First-principles data

## La5PSe4 (space group I4/mmm, no. 139), (001) surface, t_film = 15.0 Å
r²SCAN results
density of states within about 0.2 eV of the Fermi level: 0.493 states/eV per atom

## Ga6AlP3As4 (space group Cm, no. 8), neutral P vacancy (VP) (site 1 of 3), 42-atom host supercell
r²SCAN results
remark: doubtful
net spin moment of the cell: 0.333 μB
largest spin moment on one atom: 0.046 μB

## Ag2CuInSe4 (space group I-42m, no. 121), (100) surface, t_film = 3.6 Å
optB88-vdW results
remark: doubtful: it includes the strain energy of another functional's geometry
surface energy: 0.33 J/m²

## In6P2As3Sb (space group Pmm2, no. 25), neutral In vacancy (VIn) (site 4 of 4), 24-atom supercell, elemental reference states
r²SCAN results
remark: doubtful
defect formation energy: 3.05 eV

## ordered In0.8Al0.2P0.8As0.2 (space group I-4m2, no. 119)
HSE06 results
computed widest gap near the Fermi level: 1.533 eV
computed gap between filled and empty levels: 1.533 eV

## HgAsP (space group R3m, no. 160), (11-20) surface, t_film = 8.7 Å
GGA-PBEsol results
electron affinity: 4.47 eV

## Mo5Ge3C (space group P63/mcm), W substituting for Mo (8-fold site), 1 in 20
PET-MAD-S 1.6 (machine-learned potential) results
substitution energy: 0.56 eV

## BaPdAlSi2 (space group I-4m2, no. 119), (100) surface, t_film = 8.6 Å
HSE06 results
density of states within about 0.2 eV of the Fermi level: 0.290 states/eV per atom